Simulation summary

Within DFT (r2SCAN), SnGeTi2O8 (space group No. 143) (at 1.5 GPa) is found to have a relative volume variation of -9.585 %.